Compound	Symmetry	Case	Functional	Remark	Result
Ni2Al3	P-3m1	dissolved Ti, rich limits set by the pure elements or spontaneous vacancies, ignoring other compounds	optB86b-vdW on r²SCAN geometries	the same calculation in r2SCAN missed its lab check; this route is in doubt	activation energy for Ni-vacancy-mediated diffusion at equilibrium under Ni-rich conditions, referenced to the most stable site 6.22 eV; equilibrium activation energy Q for diffusion via Al vacancies in the Ni-rich limit, measured from its lowest-energy site 2.47 eV; equilibrium activation energy Q for diffusion via Ni vacancies in the Al-rich limit, measured from its lowest-energy site 2.10 eV; activation energy for Al-vacancy-mediated diffusion at equilibrium under Al-rich conditions, referenced to the most stable site 3.49 eV
Ni2 Si1	Pnma, #62	solute Pd atoms, chemical-potential range limited by precipitation of the pure elements or by vacancies forming spontaneously, without other compounds as competing phases	r2SCAN	this method missed its lab check	activation energy for Ni-vacancy-mediated diffusion at equilibrium under Ni-rich conditions, referenced to the most stable site 2.43 eV; equilibrium activation energy Q for diffusion via Ni vacancies in the Si-rich limit, measured from its lowest-energy site 1.64 eV
Ni3 Si1	Pm$\bar{3}$m, #221	solute Ir atoms, chemical-potential range limited by precipitation of the pure elements or by vacancies forming spontaneously, without other compounds as competing phases	RPBE on r²SCAN geometries	the same calculation in r2SCAN missed its lab check	activation energy for Ni-vacancy-mediated diffusion at equilibrium under Ni-rich conditions, referenced to the most stable site 2.49 eV; equilibrium activation energy Q for diffusion via Ni vacancies in the Si-rich limit, measured from its lowest-energy site 1.92 eV